First-principles data

Task: estimate the HSE06-D3(BJ)//r2SCAN+rVV10 with a CCSD(T) cluster correction result for the etch step (*O)3Si(CH3) + HCl(g) → (*O)3SiCl + CH4(g) (HCl replacing CH3) on amorphous SiO2 with a surface Si-CH3 density of 4.1 nm⁻² (at the Si atom initially coordinated to three O at 1.61, 1.64 and 1.66 Å and one C at 1.84 Å, breaking the 1.84 Å bond, 1.45 nm² supercell) (remark: not checked against measurements; one patch of a glass that a learned potential made; one site of one small amorphous model).
Answer: adsorption energy before reaction (negative if bound) -0.36 eV

Q: What does HSE06-D3(BJ)//r2SCAN+rVV10 give for the etch step (*Si)2(*SiH)SiH + HF(g) → (*Si)2SiHF + *SiH2 (HF breaking the Si-Si dimer bond) on Si(100)-(2×1) slab fully H-capped at the dimers, one H per dimer atom (simulation cell with a 1.18 nm² cross-section parallel to the surface) (remark: not checked against measurements)?
A: The adsorption energy before reaction (negative if bound) is -0.19 eV and the reaction energy (from the separated reactants to the product) is -1.08 eV.

Q: What does HSE06-D3(BJ)//r2SCAN+rVV10 give for the reaction SiH2Cl2(g) → SiHCl2* + H* (dissociative adsorption) at the two atoms of one dimer (bare Si and bare Si) on otherwise bare Ge(001)-2×1 surface with a full top layer of Si atoms (cell cross-section 2.56 nm² parallel to the surface) (remark: not checked against measurements)?
A: The adsorption energy before reaction (negative if bound) is -0.63 eV and the reaction energy (from the separated reactants to the product) is -2.49 eV.